Computed values

According to RPBE, diffusion of Si within the plane of the Σ3 (112)/[11̄0] symmetric tilt GB of FCC Cu (remark: the same calculation in r2SCAN missed its lab check) has a segregation energy from its most stable site in bulk Cu (negative if bound) of -0.16 eV.